First-principles data

compound  space group  system  functional  v_median of heat carriers along the axis of smallest κ [km s⁻¹]  median τ of heat-carrying phonons along the direction of lowest κ [ps]
lepidocrocite (FeO(OH))  Cmc2₁  evaluated at temperature T = 600 K  r2SCAN+U+rVV10  2.3  11